Calculated properties

P63mc GaN containing 1.2×10²¹ cm⁻³ of Te_N substitutional defects (2.78% of N sites), periodic dopants in the neutral charge state, lattice vectors of the r2SCAN-relaxed undoped host, spin-orbit effects omitted by DFT-r2SCAN (remark: the same calculation in HSE06 missed its lab check) => c-axis optical effective mass of the undoped host at the same electron density in the rigid-band approximation 0.429 m0, optical effective mass perpendicular to the c axis (undoped host, rigid bands, same electron concentration) 0.482 m0
amorphous In-Zn-O with In:Zn = 1:5, Zn atom (bonded to 4 O; 2.04 Å from the defect) at an O vacancy (charge +2; the missing O was bonded to 4 Zn; nearest metals Zn at 1.9 Å, Zn at 2.0 Å, Zn at 2.1 Å, Zn at 2.5 Å and Zn at 2.9 Å) by LAK on r²SCAN geometries (remark: such values missed their lab check; a learned potential made the glass) => C_Q(⁶⁷Zn) 50.4 MHz
α-SiO$_{2}$(0001) (quartz) with 9.7 geminal Si–OH groups per nm², C atom (in C12H33HfN4; bonded to 2 H, N and C; C-N 1.45 Å, C-C 1.53 Å; one of 3 alike) of reacted Hf(NEtMe)4 (turned into C12H33HfN4 (with H from the slab, on O)), coverage = 0.70/nm2 by HSE06 ΔSCF on r²SCAN+rVV10 geometries (remark: not checked against measurements; other products may be lower) => C 1s binding energy shift relative to C bonded to 2 H, N and C in gas-phase Hf(NEtMe)4 -0.19 eV
reduced-density amorphous InGaZnO$_{4}$ (ρ = 5.53 g cm⁻³), 96 O atoms, quenched, defect-free, sample ID 7 by DFT-r2SCAN (remark: not checked against measurements; a learned potential made the glass) => atom-to-atom spread (1σ) of the initial-state O 1s shift 0.35 eV, minimum initial-state O 1s binding energy shift relative to the mean -0.74 eV, maximum ΔE$_{B}$(O 1s) (initial-state, relative to the atoms' mean) 0.65 eV
SiC in P63mc, B on Si's site at the triple Shockley stacking fault (5,3) on (0001), 4H polytype, Zhdanov numbers counted towards the Si face, charge -1, relative to its hexagonal site in the bulk on the polar fault's lower-energy side by HSE06 on r²SCAN geometries (VASP) (remark: not checked against measurements; uncertain by about 0.01 eV from the potential step across the fault) => site energy at 0.9 Å from the fault center toward the anion face (cubic stacking) 0.112 eV, site energy ΔE in a hexagonal (h) stacking environment, 1.6 Å from the centre of the planar defect towards the cation-terminated face 0.064 eV
amorphous Ga2O3, Ga atom (bonded to 5 O; 3.81 Å from the defect) at interstitial H (charge +1; as a hydroxyl; nearest metals Ga at 2.5 Å, Ga at 2.6 Å, Ga at 2.9 Å, Ga at 3.0 Å and Ga at 3.3 Å) by DFT-r2SCAN (remark: not checked against measurements; a learned potential made the glass; without the cell's charged background, about 0.2 eV higher per unit of positive charge; with the core hole its sign may differ) => initial-state Ga 1s binding energy relative to the average for gallium in the defect-free film 0.23 eV, initial-state chemical shift of the Ga 1s XPS binding energy from the same atom's defect-free value 0.11 eV
Al3Sc in Pm-3m, free-standing 0.47 nm thick (111) film, 2 atomic layers by DFT-r2SCAN => relaxed interlayer spacing d_1,2 (layers numbered from the top) 2.425 Å
zinc-blende phase of AlN in which calcium substitutes for 8.33% of the cations and oxygen for 8.33% of the anions, stress-free, Al$_{44}$Ca$_{4}$N$_{44}$O$_{4}$ SQS supercell, one configuration by DFT-r2SCAN (remark: not checked against measurements) => lattice constant a 4.430 Å
clean (110) surface of tungsten, reaction Hf(NMe2)4 → Hf(NMe2)3* + NMe2* (Hf(NMe2)4 = tetrakis(dimethylamido)hafnium) at a full inhibitor layer of butanethiol (bound by BuSH → C4H9* + S* + ½ H2; 2.7 per nm²), surface cell area 1.48 nm², p = 10 Pa by transition-state theory on r²SCAN+rVV10 (remark: not checked against measurements; the inhibitors move aside, over an unknown barrier; with estimated vibrations) => log10(ν / s⁻¹) of the reaction out of the adsorbed state at 250 °C 8.2, lg(k/s⁻¹) for the reaction starting from the adsorbed state, 250 °C -8.0
gas-phase dissociative ionization e⁻ + Si(SiMe3)F3 → Si(SiMe3)F2 + F⁺ + 2 e⁻ by ωB97M-V//ωB97X-D3(BJ) (remark: not checked against measurements) => thermochemical threshold E$_{th}$(0 K) 24.27 eV
borophosphosilicate glass (BPSG) with 3 B and 2 P atoms per 14 Si atoms (Si$_{28}$B$_{6}$P$_{4}$O$_{75}$ cell), reaction B-O + HCl → B-Cl + H-O of one molecule with one B-O bond, attack on B in one BO3 unit, breaking a representative 1.35 Å bond to the O that bridges 1 B and 1 Si at 142° by PBE0-D3(BJ) on r²SCAN+rVV10 geometries (remark: the glass is a bond-switching model) => calculated HOMO–LUMO gap at Γ of the initial molecule-free cell 7.81 eV, calculated supercell band gap at Γ with the unreacted molecule nearby 7.74 eV, calculated zone-centre energy gap of the cell at the product geometry 7.67 eV
diamond cubic silicon, interstitial Ta, spin state with total moment 3 μB for defect charge +2 and 2 μB for defect charge +1 by HISS (remark: the spin is unsure; such barriers missed their lab check, and real ones can be far lower) => electron capture barrier from Marcus theory (initial charge state +2) 2.00 eV, classical barrier for hole capture at charge state +1 (configuration-coordinate diagram) 0.48 eV, non-radiative hole-capture barrier by Marcus theory, starting from charge state +1 0.44 eV